Calculated properties

| Compound | Space group | Case | Method | Remark | Result |
|---|---|---|---|---|---|
| clean Ru(0001) | - | Zr atom (bonded to 4 N, and to 2 Ru of the surface) of intact adsorbed Zr(NEtMe)4, adsorbate coverage of 0.63 per nm² | r2SCAN on r2SCAN+rVV10 geometries | - | net Bader charge of the zirconium atom in the ground state 2.18 e; Bader atomic charge q(Zr) in the core-hole final state, hole charge counted 1.91 e; increase in the adsorbate's Bader electron population with the core hole (an overestimate of the charge transfer) 1.02 |
| GaN(10-10), with one F on each top Ga and one H on each top N | - | etch step *GaF + HF(g) → *GaF-F + H (on 1 N) (HF splitting its H-F bond), 0.99 nm² cell | r2SCAN+rVV10 | the saddle covers only a later part of the step | zero-point energy correction to the barrier relative to the adsorbed reactant -0.09 eV; zero-point energy correction to the TS energy with respect to the isolated reactants -0.01 eV |
| a-In₂O₃:F_i | - | site average | HSE06 + transition-state theory with r2SCAN prefactors | a learned potential made the glass; not checked against measurements; a lower hop is often missed; one hop doesn't show how mobile it is | log₁₀ of the minimum-barrier F site-to-site hop rate (per s), charge -1, at 100 °C -0.4; log₁₀ of the minimum-barrier F site-to-site hop rate (per s), charge -1, at 250 °C 3.4; log₁₀ of the minimum-barrier F site-to-site hop rate (per s), charge -1, at 400 °C 5.4 |
| amorphous Ga-Zn oxide (Ga:Zn = 1:5) | - | O atom (bonded to 1 Ga and 3 Zn at 1.82 to 2.11 Å), defect-free, quenched sample 6 | r2SCAN with semicore states | such values missed their lab check; a learned potential made the glass | electric quadrupole coupling constant C_Q of the O-17 nucleus 2.48 MHz |
| amorphous SiO2 with 4.1 OH per nm² | - | band of the Si-O stretch of OH bonded to Si (3 modes per cell) at the reacting site before the step O-H* + Si(nPr)(OMe)3 → O-Si(nPr)(OMe)2* + MeOH, 1.5 nm² cell | PBEsol | not checked against measurements; one small patch, and a learned potential made the glass; less sure, as it couples to atoms that were held | integrated IR absorption intensity per cell, polarised along the surface normal 98 km/mol |
| single Zn adatom on bare C54-TiSi2(001) | - | any adsorbate–surface reaction included | PBEsol | the same calculation in r2SCAN+rVV10 missed its lab check; may include a change of the surface itself; it reacts with the surface, and a lower structure may well be missing; the thin slab distorts; the surface is metastable, as it has a lower form | E_b = E_slab + E_atom − E_slab+atom 1.53 eV |
| α-Al₂O₃ | R-3c | Mg_Al-Hᵢ complex, total magnetization (μB): 2 for q = +2, 1 for q = +1 | r2SCAN | it has rearranged away from the named sites; one charge is never the lowest (negative U); one charge would lose its carrier to a band; such energies were too low in their lab check | vertical emission energy for radiative capture of an electron by the defect in charge state +2 6.46 eV; vertical photoionization energy for hole emission from charge state +2 0.69 eV |
| a-In–Ga–Zn–O with cation ratio In:Ga:Zn = 1:2:1 | - | Ga atom (with a share of the trapped electrons; neighbours O at 1.89, 1.92 and 2.00 Å; nearest metal In at 2.75 Å; 1.61 Å from the defect) at an O vacancy with one H 2.3 Å away (charge -1; as H on metal; the missing O was bonded to 1 In, 2 Ga and 1 Zn; the metals nearest to the vacant site are Ga at 1.6 Å, In at 1.7 Å, Ga at 2.5 Å, Zn at 2.6 Å and In at 3.7 Å) | r2SCAN | such values missed their lab check; a learned potential made the glass; metals trap two of the electrons, and in HSE06 such forms are almost never as stable as charge +1 | nuclear quadrupole coupling constant C_Q of ⁷¹Ga -22.7 MHz; EFG asymmetry parameter η 0.85 |
| polar orthorhombic HfO₂ | Pca2₁ | Ti_Hf-Oᵢ complex, charge +1, spin 1/2, about C1 symmetry, nucleus: O with 1 O at 1.31 Å, 1 Ti at 2.05 Å and 1 Hf at 2.25 Å, part of the defect, 1.31 Å from the atom with the most spin | r2SCAN on HSE06 geometries | this charge is never the stable one; the electron may be partly the host's own | ¹⁷O quadrupole coupling constant -13.7 MHz; site spin magnetisation (Voronoi-cell integration) 0.351 electrons |
| amorphous indium-gallium oxide (1:2 In:Ga) | - | O atom (bonded to 1 In and 2 Ga; 2.74 Å from the defect) at an O vacancy holding one H (charge -1; as H on metal; the missing O was bonded to 3 Ga; nearest metals Ga at 1.9 Å, Ga at 2.2 Å, Ga at 2.5 Å, Ga at 2.5 Å and Ga at 2.9 Å) | r2SCAN | such values missed their lab check; a learned potential made the glass; metals trap two of the electrons, and in HSE06 such forms are almost never as stable as charge +1; includes a lasting rearrangement of the glass | electric quadrupole coupling constant C_Q of the O-17 nucleus 5.25 MHz; EFG asymmetry parameter η 0.66 |
| substitutional defect (CH₂)_N in an unsupported h-BN monolayer | - | - | dielectric-dependent range-separated hybrid r2SCAN | - | most positive stable charge state 1 e; lowest stable charge state -1 e |
| bare Al(111) | - | Si atom (in C3H9Si; bonded to 3 C, and to Al of the surface) of the adsorbed product of the step SiHMe3 → SiMe3* + H*, coverage 0.91 per nm² | r2SCAN ΔSCF on r2SCAN+rVV10 geometries | not checked against measurements; the product may have lower forms | core-level Si 2p3/2 binding-energy shift (relative to Si bonded to H and 3 C in gaseous SiHMe3, after adding the adsorbate-free surface's work function) -2.58 eV; initial-state part of the Si 2p3/2 shift (relative to Si bonded to H and 3 C in gaseous SiHMe3, after adding the adsorbate-free surface's work function) 0.24 eV; final-state (screening) part of the Si 2p3/2 shift (relative to Si bonded to H and 3 C in gaseous SiHMe3, after adding the adsorbate-free surface's work function) -2.82 eV |
| Rh(acac)(cod) adsorbed on Rh(111) precovered with 4.5 C2H5 per nm² | - | 1.57 nm² cell, acac: acetylacetonate, cod: 1,5-cyclooctadiene | rev-vdW-DF2 | this method missed its lab check on clean surfaces; it binds differently on the clean surface | adsorption energy relative to that on the clean surface (positive = destabilized) 1.91 eV |
| wurtzite AlN | P6₃mc | Ge_Al-Hf_Al complex, charge +1, spin 1/2, about C1 symmetry, nucleus: N with 3 Al at 1.89 to 1.91 Å and 1 Ge at 1.92 Å, 1.92 Å from the atom with the most spin | r2SCAN on HSE06 geometries | this charge is never the stable one | ¹⁴N nuclear quadrupole coupling constant 1.76 MHz; site spin magnetisation (Voronoi-cell integration) 0.086 electrons |
| clean Cu(111) | - | C atom (bonded to 2 H, N and C; one of 2 alike) of intact adsorbed HNEt2, adsorbate coverage of 1.14 per nm² | r2SCAN on r2SCAN+rVV10 geometries | - | net Bader charge of the carbon atom in the ground state 0.32 e |
| amorphous In-Ga-Zn oxide (In:Ga:Zn = 1:4:1) | - | Zn atom (bonded to 4 O; 2.41 Å from the defect) at interstitial H (charge -1; as a hydroxyl; nearest metals Ga at 2.4 Å, Zn at 2.4 Å, Ga at 2.5 Å, Ga at 2.5 Å and In at 2.8 Å) | HSE06 on r2SCAN geometries | such values missed their lab check; a learned potential made the glass; metals trap two of the electrons, and in HSE06 such forms are almost never as stable as charge +1; the sign means little, as η is near 1 | QCC C_Q for Zn-67 -8.5 MHz |
| ZrSiO4 | I41/amd | Al on Si's site, charge +1, spin 1, about C2 symmetry, nucleus: Si with 4 O at 1.62 to 1.63 Å, 3.28 Å from the atom with the most spin, mean of 2 alike | HSE06 | a lower, rearranged state exists; the isotropic part lacks core polarization | ²⁹Si a_iso 1.75 MHz; ²⁹Si dipolar hyperfine coupling T (A∥ = a_iso + 2T) -0.21 MHz |
| NiSi2 | Fm-3m | interstitial Ru | RPBE on r2SCAN geometries | not checked against measurements; it pushes an atom of Ni off its site | solution energy of Ru relative to bulk Ru 0.23 eV |
| monoclinic ZrO₂ | P2₁/c | Mn_Zr, total magnetization (μB): 3 for q = 0, 4 for q = -1 | HISS + one-dimensional multiphonon theory with HSE06 coupling | the host also self-traps holes; other routes probably dominate; depends on where the coupling is taken; such values missed their lab check badly, and real capture can be far faster | direct nonradiative multiphonon hole capture cross section at room temperature, initial charge state -1 5.7e-16 cm² |
| organosilicate glass (SiCOH) with CH3/Si = 1/3 (Si₃₀C₁₀O₅₅H₃₀ model) | - | reaction Si-O + CH3OH → Si-OCH3 + H-O of one molecule with one Si-O bond, reactant geometry with the molecule by one typical bond, r(Si–O) = 1.62 Å, θ(Si–O–Si) = 136°, CN(attacked Si) = 4 O, CN(leaving O) = 2 Si | r2SCAN+rVV10 | the glass is a bond-switching model | separation between the Si under attack and the departing O 1.62 Å; Si(attacked)–O(molecule) distance 2.86 Å; distance between the O of the molecule and the transferred H 0.97 Å; separation between the departing oxygen and the hydrogen being transferred 2.84 Å |
| the gas-phase ligand exchange SiH2(OCH3)2 + SiH4 → SiH3OCH3 + SiH3OCH3 | - | - | r2SCAN-D4//ωB97X-D3(BJ) | not checked against measurements | 298 K reaction enthalpy 30.5 kJ mol⁻¹ |
| the aqueous cleavage of the Ge-F bond of Ge(OH)3-F by HF with H3O⁺ | - | 3 further explicit waters, etchant at 1 mol/L, its parts already together, associative path | ωB97M-V/SMD//B3LYP-D4 | this method missed its lab check | Δ‡G at 25 °C (greatest increase from the reactants or any preceding local minimum, counting those off the path) 35.7 kJ mol⁻¹; log10 of the per-bond transition state theory rate in s⁻¹ at 25 °C with 1 M preformed etchant complex 6.5 |
| thermal ALD of ZrSi2 on Si-terminated ZrSi2(021) (axes c < a < b) from Zr(N(CH3)2)3Cp, then SiHCl3, then H2 | - | doses: 10 Pa for 2 s then 100 Pa for 10 s then 100 Pa for 10 s, with 5 s purges | a mean-field microkinetic model on r2SCAN+rVV10//rev-vdW-DF2 (worse than guessing on published processes) | this model missed its lab check; the model has no sink for the precursor's carbon, so any that stays limits growth; some by-products' volatility is assumed; saturation is unsure, as dense layers rebuild the surface; no growth of ZrSi2, with solid Si3N4 favoured; that may be false, as this functional puts deposition too far uphill | net growth per cycle (GPC) of Si at 200 °C 0.0072 atoms/nm²; net growth per cycle (GPC) of Zr at 200 °C 0.00 atoms/nm²; net growth per cycle (GPC) of Si at 300 °C -0.028 atoms/nm²; net growth per cycle (GPC) of Zr at 300 °C 0.00 atoms/nm²; net growth per cycle (GPC) of Si at 400 °C -0.15 atoms/nm²; net growth per cycle (GPC) of Zr at 400 °C -0.076 atoms/nm² |
| an extra Zn atom in amorphous Nb2O5 | - | charge +2, mean over cells | r2SCAN | a learned potential made the glass | Bader charge of zinc (Zn) at the beginning of the diffusion hop 1.42 e; net spin moment at the start of migration 0.0 μ_B; first-neighbor distance of Zn at the starting point of the migration path 1.96 Å; host strain energy at the start of the migration path 1.81 eV |